Simulation summary

Formula	Symmetry	System	Functional	(ρ₀λ)_a, constant mean free path [×10⁻¹⁶ Ω m²]	Product of bulk resistivity and electron mean free path for current along c, with constant mean free path [×10⁻¹⁶ Ω m²]	Resistivity-mean free path product ρλ in the constant-λ approximation (from the orientationally averaged conductivity) [×10⁻¹⁶ Ω m²]
shandite-type Ni3Sn2S2	R-3m	r2SCAN structure	GGA-PBEsol	17.7	32.5	20.9